- orthorhombic V2CuGa (Ama2, orthorhombic): MACE-MPA-0 (machine-learned potential) frequency of the lowest Γ-point optical mode (negative values denote imaginary frequencies) 76.65 1/cm
- trigonal Mg3Zn3Se4Te2 (P3m1, trigonal): PBEsol harmonic mean of the directional hole effective masses 0.288 m_e
- trigonal CoAu2Cu3Sn6 (P3m1, trigonal): r2SCAN volume per atom 20 Å³ per atom
- Sr2La2ZnW2O12 (R-3m): PBEsol ΔH_f -2.8 eV/atom
- SrAuCuGe2 (I-4m2): MACE-MPA-0 (machine-learned potential) ΔH_f -0.4 eV/atom
- tetragonal ZrIr2Co (P4/mmm, tetragonal): HSE06 ΔH_f -0.5 eV/atom
- cubic Os3Ge (Pm-3m, cubic): MVS net magnetic moment μ 0.8 μ_B/atom
- cubic UCo4Sn (F-43m, cubic), uniaxial [111] strain of +0.5%: TASK density of states N(E) averaged over approximately E_F ± 0.2 eV 1.053 states/eV per atom